Calculations on K2AgP (Cmcm) with HSE06 yield a calculated bandgap energy of 1.83 eV.

With r2SCAN, we obtain for tetragonal Pd5 Si1 Sn1(112) (P4/mmm) an E$_{ad}$ (intact H$_{2}$S, r2SCAN) of -0.88 eV.

Calculations on the (22-1) surface of Zn16Ti7SnO32 (C2/m) with r2SCAN yield an E$_{surf}$ of 1.04 J/m2.

Calculations on YCu6Al6 (Immm) with r2SCAN yield a shear modulus μ of 85 GPa and an elastic modulus of 208 GPa.

Calculations on tetragonal Hg1 P2 (P4$_{3}$2$_{1}$2) with r2SCAN yield an electronic contribution to the dielectric constant from r2SCAN of 11.86.

With r2SCAN, we obtain for TlSe-type In$_{0.5}$Ga$_{0.5}$Te (spin-unpolarized) a formation energy from the elements of -0.25 eV per atom.

With r2SCAN, we obtain for the (100) surface of Ge4Se3S (Pmn21) an E$_{surf}$ of 0.13 J/m2.

Calculations on rhombohedral As1 Sb2 Te1 (R$\bar{3}$m) with r2SCAN+rVV10 yield a total magnetic moment per atom of 0.00 Bohr magnetons per atom.

Calculations on trigonal ordered Ge$_{0.5}$Si$_{0.5}$O$_{2}$ (P3$_{1}$21) with r2SCAN yield a degree of elongation of the equilibrium particle shape of 1, a flatness of the equilibrium crystal habit of 1.1, a surface energy weighted by Wulff facet area fractions of 1.02 J/m2 and an E$_{form}$ (5 nm NP) of -2.255 eV per atom.

With r2SCAN+U, we obtain for triclinic Ba8 Cr7 F40 In1 (P1) (remark: the magnetic order is undecided) a total magnetic moment per atom of 0.05 Bohr magnetons per atom.

Calculations on monoclinic Ca3 Ga2 P4 (C2/c) with r2SCAN+rVV10 yield a ρ of 3.21 g/cm^3, an energy relative to competing phases of -2 meV atom⁻¹ and a cohesive energy of 4.04 eV per atom. When Ca3 Ga2 P4 (C2/c) is measured, the density is 3.174 g/cm³ (monoclinic, single crystal, 200 K, X-ray density).

With r2SCAN, we obtain for Lu$_{2}$MgS$_{4}$ thiospinel a formation energy from the elements of -2.15 eV per atom.

Calculations on tetragonal In2 S1 Sn1 (I$\bar{4}$2d) with HSE06+D3 yield a formation energy from the elements of -0.22 eV per atom.

Calculations on Ba2MgUO6 (Fm-3m) with DD-r2SCANH with spin-orbit coupling yield a calculated bandgap energy of 4.56 eV.

Calculations on tetragonal Co1 Fe2 Mn1 (I4/mmm) with r2SCAN yield a formation energy from the elements of 0.04 eV per atom.

With r2SCAN, we obtain for hexagonal Al3 C5 Zr3 (P6$_{3}$/mmc) a degree of elongation of the equilibrium particle shape of 1, a flatness of the equilibrium crystal habit of 1.12, an area fraction of the dominant facet family in the Wulff shape of 54 %, a surface energy weighted by Wulff facet area fractions of 2.101 J/m2 and an E$_{form}$ (5 nm NP) of -0.470 eV per atom.

With r2SCAN, we obtain for rhombohedral P1 S1 Zr2 (R3m) a shear modulus μ of 67 GPa and an elastic modulus of 172 GPa.

With PBEsol, we obtain for hexagonal Al3 Sb3 Zr10 (P$\bar{6}$2m) an average volume per atom of 21.1 A^3/atom.

Calculations on tetragonal Cd2 Gd1 Sn1(111) (P4/mmm) (slab: large) with RPBE yield a H adsorption energy (RPBE) of -0.17 eV, a Cl adsorption energy (RPBE) of -1.81 eV and a RPBE adsorption energy difference E$_{ads}$(H) − E$_{ads}$(Cl) of 1.63 eV.

With HSE06, we obtain for orthorhombic sodium monophosphide (P2$_{1}$2$_{1}$2$_{1}$) a calculated bandgap energy of 1.59 eV.

Calculations on monoclinic stannane(201) (C2/c) with r2SCAN+rVV10 yield an E$_{surf}$ of 0.09 J/m2.

With r2SCAN, we obtain for tetragonal Ir1 Mn2 (I4/mmm) a total magnetic moment per atom of 0.00 Bohr magnetons per atom.

With TASK, we obtain for orthorhombic ordered Hg$_{0.25}$Zn$_{0.75}$Se (Pmn2$_{1}$) a calculated smallest vertical gap minus fundamental gap at the TASK level of 0.00 eV.

With r2SCAN, we obtain for tetragonal Ag1 Ba8 N8 O16 Ta7 (P4mm) an average volume per atom of 14.2 A^3/atom.

With r2SCAN, we obtain for the (041) surface of Lu2NiIn2Sn4 (Cmmm) (no spin) an E$_{surf}$ of 0.94 J/m2.

Calculations on tetragonal Ac1 La3 (I4/mmm) with r2SCAN yield an average volume per atom of 39.2 A^3/atom.

With r2SCAN+rVV10, we obtain for tetragonal As2 Cu2 Sr1 (I4/mmm) a ρ of 6.47 g/cm^3, an energy relative to competing phases of 14 meV atom⁻¹, a cohesive energy of 3.87 eV per atom and a Fermi-level density of states of 0.35 per eV per atom.

Calculations on monoclinic thorium titanate (C2/c) with r2SCAN yield a ρ of 6.43 g/cm^3, an energy relative to competing phases of 2 meV atom⁻¹ and a cohesive energy of 7.21 eV per atom. When it is measured, the density is 6.462 g/cm³ (α, synthetic, flux method, X-ray diffraction).

Calculations on orthorhombic In1 Li2 (Cmcm) with r2SCAN yield a shear modulus μ of 23 GPa and an elastic modulus of 56 GPa.

Calculations on orthorhombic sodium metasilicate (Cmc2$_{1}$) with DD-r2SCANH yield a calculated bandgap energy of 8.41 eV.

With optB86b-vdW, we obtain for (NO2)SbF6 (Cmmm) a formation energy from the elements of -1.69 eV per atom.

Calculations on tetragonal Ag2 Se4 Si1 Zn1 (I$\bar{4}$) with HSE06 yield a calculated direct band gap of 2.01 eV and a calculated electronic band gap E$_{g}$ with SOC included of 1.95 eV.